Mo3Al (space group Pm-3n, cubic), point defect Sc_Mo | RPBE on r2SCAN geometries (remark: not checked against measurements) | solution energy of Sc relative to bulk Sc and bulk Mo 0.56 eV
potassium interstitial in amorphous Ta50Si20N30, relaxed from the largest voids, site-averaged | r²SCAN (remark: not checked against measurements; a learned potential made the glass) | formation energy in the K-rich limit (bulk K reference) 3.06 eV
ScAl (space group Pm-3m, cubic), point defect Cd_Sc, chemical potentials bounded by the elemental phases or spontaneous vacancy formation, competing compounds not considered | RPBE on r2SCAN geometries (remark: not checked against measurements) | Cd impurity formation energy in the Sc-rich limit, referenced to bulk Cd 1.18 eV | Cd impurity formation energy in the Al-rich limit, referenced to bulk Cd 0.32 eV
VN (space group P-6m2, hexagonal), point defect Ag_V | RPBE on r2SCAN geometries (remark: not checked against measurements) | solution energy of Ag relative to bulk Ag and bulk V 6.58 eV
an extra Re atom in amorphous Ru80P20, relaxed from the largest voids, mean over sites | RPBE on r2SCAN geometries (remark: not checked against measurements; a learned potential made the glass) | formation energy in the Re-rich limit (bulk Re reference) 0.80 eV | insertion energy at the transition state of the easiest hop, with respect to bulk Re 1.95 eV
silver interstitial in amorphous InGaZnO4, q = +2, EF = Eg/2 above the VBM, average of the lowest-energy sites of all cells | r²SCAN (remark: not checked against measurements; a learned potential made the glass) | formation energy in the Ag-rich limit (bulk Ag reference) 0.55 eV | solution energy with a gas-phase Ag atom as reference -2.32 eV
HfC (space group Fm-3m, cubic), point defect Sb_Hf | optB86b-vdW on r2SCAN geometries (remark: not checked against measurements) | solution energy of Sb relative to bulk Sb and bulk Hf 6.85 eV
TaC (space group Fm-3m, cubic), point defect K_Ta | RPBE on r2SCAN geometries (remark: not checked against measurements) | solution energy of K relative to bulk K and bulk Ta 6.85 eV
one additional Co atom in an amorphous SiO2 network carrying one OH group per six Si atoms, q = +1, EF = Eg/2 above the VBM, average of the lowest-energy sites of all cells | r²SCAN (remark: not checked against measurements; the glass is a bond-switching model) | formation energy in the Co-rich limit (bulk Co reference) 2.14 eV | solution energy with a gas-phase Co atom as reference -2.49 eV
an extra Co atom in amorphous SiO2 of low density, charge 0, mean over cells' lowest sites | r2SCAN+rVV10 on r2SCAN geometries (remark: not checked against measurements; the glass is a bond-switching model) | formation energy in the Co-rich limit (bulk Co reference) 3.46 eV | solution energy with a gas-phase Co atom as reference -1.43 eV
barium interstitial in amorphous La2O3, q = +2, EF = Eg/2 above the VBM, average of the lowest-energy sites of all cells | DD-PBE0 on r2SCAN geometries (remark: not checked against measurements; a learned potential made the glass; the glass settled further in some cells) | solution energy with a gas-phase Ba atom as reference -4.69 eV
Ta4N3 (space group I4/mmm, tetragonal), vanadium substituting for Ta, B1-derived structure with ordered vacancies, energetically preferred inequivalent site | r²SCAN (remark: not checked against measurements; the ideal crystal is unstable in this method) | solution energy of V relative to bulk V and bulk Ta -0.24 eV
Mo3Si (space group Pm-3n, cubic), Br bound to the Si vacancy, Br neighboring 12 Mo, incl. Si vacancy formation, μ_Br from HBr with H2 as product, μ_Si from pure Si | PBEsol on rescaled r2SCAN geometries (remark: not checked against measurements) | solution energy without ZPE correction 5.61 eV | energy of solution corrected for zero-point vibrations using r2SCAN frequencies 5.60 eV
Ta5N6 (space group P63/mcm), interstitial In | RPBE on r2SCAN geometries (remark: not checked against measurements; it pushes an atom of Ta off its site) | In defect formation energy (reference: elemental bulk In) 5.19 eV
Ti5Si3 (space group P63/mcm, hexagonal), point defect Ge_Ti, lowest-energy inequivalent site | PBEsol on r2SCAN geometries (remark: not checked against measurements) | solution energy of Ge relative to bulk Ge and bulk Ti 1.94 eV
TaB2 (space group P6/mmm, hexagonal), vanadium substituting for Ta | r²SCAN (remark: not checked against measurements; the ideal crystal is unstable in this method) | solution energy of V relative to bulk V and bulk Ta -0.32 eV
Pt (space group Fm-3m), Ar trapped at a vacancy, Ar next to 12 Pt, including the vacancy's formation, Ar taken from Ar gas | r²SCAN (remark: not checked against measurements; run without spin, though r2SCAN would give the crystal moments) | solution energy without ZPE correction 5.76 eV | zero-point-corrected energy of solution ΔE_sol 5.80 eV
magnesium interstitial in amorphous Ta4N5, relaxed from the largest voids, site-averaged | RPBE on r2SCAN geometries (remark: not checked against measurements; a learned potential made the glass; the glass settled further at some sites; an estimate, as the glass settled further at some sites) | formation energy in the Mg-rich limit (bulk Mg reference) 0.13 eV
Pd (space group Fm-3m, cubic), vacancy-trapped bromine, relative to the vacancy-free host, Br adjacent to 12 Pd, HBr as Br source and H2 as by-product | r²SCAN (remark: not checked against measurements; run without spin, though r2SCAN would give the crystal moments) | solution energy without ZPE correction 1.71 eV | zero-point-corrected energy of solution ΔE_sol 1.69 eV
WC (space group P-6m2), Cd on W's site, rich limits set by the pure elements or spontaneous vacancies, ignoring other compounds | RPBE on r2SCAN geometries (remark: not checked against measurements) | Cd impurity formation energy in the W-rich limit, referenced to bulk Cd 6.08 eV | Cd impurity formation energy in the C-rich limit, referenced to bulk Cd 5.68 eV
single La impurity atom in densified SiO2 glass, q = +1, EF = Eg/2 above the VBM, average of the lowest-energy sites of all cells | r2SCAN+rVV10 on r2SCAN geometries (remark: not checked against measurements; the glass is a bond-switching model) | formation energy in the La-rich limit (bulk La reference) -2.10 eV | solution energy with a gas-phase La atom as reference -6.31 eV
NbAl3 (space group I4/mmm, tetragonal), point defect Mg_Nb | optB86b-vdW on r2SCAN geometries (remark: not checked against measurements) | solution energy of Mg relative to bulk Mg and bulk Nb 2.56 eV
Nb2N (space group P-31m, trigonal), point defect Sb_i | PBEsol on r2SCAN geometries (remark: not checked against measurements; a lower, disordered structure isn't counted; it pushes an atom of N off its site) | Sb defect formation energy (reference: elemental bulk Sb) 8.13 eV
bismuth interstitial in amorphous Ni60Nb40, relaxed from the largest voids, site-averaged | RPBE on r2SCAN geometries (remark: not checked against measurements; a learned potential made the glass) | formation energy in the Bi-rich limit (bulk Bi reference) 1.93 eV
NbN (space group P-6m2, hexagonal), point defect Sn_N | r²SCAN (remark: not checked against measurements) | solution energy of Sn relative to bulk Sn and N2 11.43 eV
PtAl2 (space group Fm-3m, cubic), point defect Os_Pt, chemical potentials bounded by the elemental phases or spontaneous vacancy formation, competing compounds not considered | r²SCAN (remark: not checked against measurements) | Os impurity formation energy in the Pt-rich limit, referenced to bulk Os 2.26 eV | Os impurity formation energy in the Al-rich limit, referenced to bulk Os -0.64 eV
WSi2 (space group I4/mmm, tetragonal), point defect P_i, ground-state configuration, 4 Si and 3 W around P, matrix Si forced out of lattice positions, P supplied by PH3 with loss of H2 | PBEsol on rescaled r2SCAN geometries (remark: not checked against measurements) | solution energy without ZPE correction 6.29 eV | energy of solution corrected for zero-point vibrations using r2SCAN frequencies 6.14 eV
HfN (space group Fm-3m, cubic), point defect Be_i | PBEsol on r2SCAN geometries (remark: not checked against measurements; it pushes an atom of N off its site) | Be defect formation energy (reference: elemental bulk Be) 5.17 eV
borosilicate glass with four B to 15 Si (modelled as Si30B8O72), one NH3 molecule, at one cell's lowest site, centred 2.09 Å from the nearest atom of the undisturbed glass, closest contact N to B 1.65 Å | rev-vdW-DF2 on r2SCAN+rVV10 geometries (remark: not checked against measurements; the glass is a bond-switching model) | solution energy E_sol (gas-phase reference, negative = bound) -1.03 eV
V2AlC (space group P63/mmc), interstitial Re | optB86b-vdW on r2SCAN geometries (remark: not checked against measurements) | Re defect formation energy (reference: elemental bulk Re) 3.97 eV
Ti (space group P63/mmc, hexagonal), point defect Rh_i | RPBE on r2SCAN geometries (remark: not checked against measurements) | Rh defect formation energy (reference: elemental bulk Rh) 0.66 eV
nickel interstitial in amorphous GeO2, q = +2, EF = Eg/2 above the VBM, average of the lowest-energy sites of all cells | PBEsol on r2SCAN geometries (remark: not checked against measurements; a learned potential made the glass) | formation energy in the Ni-rich limit (bulk Ni reference) 1.25 eV | solution energy with a gas-phase Ni atom as reference -4.21 eV